First-principles data

When a (010) film of BaSi2 (about 8 Å thick) is calculated with PBEsol, the work function is 3.47 eV.